First-principles data

ordered ZnSn0.5Si0.5O3 [R3, no. 146] by HSE -> calculated Eg (direct) 4.425 eV